We ran transition-state theory on r2SCAN+rVV10 on the etch step (*Si)2(*SiH)Si• + SF4(g) → (*Si)2(*SiH)SiF + SF3(g) (the dangling bond taking F from SF4) on Si(100)-(2×1), with one H on each dimer atom (1.18 nm² cell) (remark: this method missed its lab check on barriers; semilocal DFT tends to lower or remove radicals' barriers) and found that its log10 of the forward rate per vacant site (s⁻¹) from the gas at a reactant partial pressure of 1 Torr and 25 °C is 3.7, its log10 of the forward rate per vacant site (s⁻¹) from the gas at a reactant partial pressure of 1 Torr and 250 °C is 2.9, its log10 of the forward rate per vacant site (s⁻¹) from the gas at a reactant partial pressure of 1 Torr and 600 °C is 2.7, its log10 of the rate constant in s⁻¹ for reaction from the adsorbed state at 25 °C is 5.3, its log10 of the rate constant in s⁻¹ for reaction from the adsorbed state at 250 °C is 8.7 and its log10 of the rate constant in s⁻¹ for reaction from the adsorbed state at 600 °C is 10.5. We ran transition-state theory on ωB97M-V//r2SCAN+rVV10 with a CCSD(T) cluster correction on the ligand transfer O* + BF3 → O-BF2* + F*, which hands F to a top Si atom (originally bonded to 4 O) on amorphous SiO₂ presenting 1.4 free OH per nm² (1.45 nm^2 surface supercell) (remark: not checked against measurements; one patch of a glass that a learned potential made; the site is in a strained three-membered ring; the surface is metastable, as it has a lower form) and found that its base-10 logarithm of the forward rate per unoccupied site in s⁻¹, from the gas at 1 Torr, 150 °C is 1.5, its base-10 logarithm of the forward rate per unoccupied site in s⁻¹, from the gas at 1 Torr, 250 °C is 1.4, its base-10 logarithm of the forward rate per unoccupied site in s⁻¹, from the gas at 1 Torr, 350 °C is 1.4, its log10 of the rate constant (s⁻¹) from the adsorbed state at 150 °C is 7.7, its log10 of the rate constant (s⁻¹) from the adsorbed state at 250 °C is 8.5 and its log10 of the rate constant (s⁻¹) from the adsorbed state at 350 °C is 9.1. We ran transition-state theory on RPBE//r2SCAN+rVV10 on the reaction N-Zr(NMe2)3* + NH3 → N-Zr(NH2)(NMe2)2* + HNMe2 (co-reactant's ligand exchange; following N-H* + Zr(NMe2)4 → N-Zr(NMe2)3* + HNMe2; the grafted Zr is bonded to one NH and one NH2 of the surface) on β-Si₃N₄(0001) substrate with reactive-site densities of 6.0 NH₂/nm² and 6.0 NH/nm² (periodic surface cell, 1.50 nm²) (remark: r2SCAN+rVV10 missed its lab check on barriers) and found that its log10 of the rate in s⁻¹ per unoccupied site for gas-phase reactant at 1 Torr crossing the barrier at 100 °C is -10.4, its log10 of the rate in s⁻¹ per unoccupied site for gas-phase reactant at 1 Torr crossing the barrier at 200 °C is -8.0, its log10 of the rate in s⁻¹ per unoccupied site for gas-phase reactant at 1 Torr crossing the barrier at 300 °C is -6.4, its log10 of the rate in s⁻¹ per unoccupied site for gas-phase reactant at 1 Torr crossing the barrier at 400 °C is -5.2, its log10 of the rate constant in s⁻¹ from the adsorbed state at 100 °C is -3.0 and its log10 of the rate constant in s⁻¹ from the adsorbed state at 200 °C is 0.1. When the reaction GeH3Cl(g) → GeH3* + Cl* (dissociative adsorption; GeH3 goes to the Ge rest atom and Cl to the Ge adatom) at an adatom and the nearest rest atom (bare Ge and bare Ge) on clean Ge(111)-(2×2) adatom reconstruction (periodic surface cell, 1.66 nm²) is calculated with transition-state theory on RPBE//r2SCAN+rVV10 (remark: r2SCAN+rVV10 missed its lab check on barriers), the log10 of the rate in s⁻¹ per unoccupied site for gas-phase reactant at 1 Torr crossing the barrier at 300 °C is -2.9, the log10 of the rate in s⁻¹ per unoccupied site for gas-phase reactant at 1 Torr crossing the barrier at 400 °C is -2.2 and the log10 of the rate in s⁻¹ per unoccupied site for gas-phase reactant at 1 Torr crossing the barrier at 500 °C is -1.7.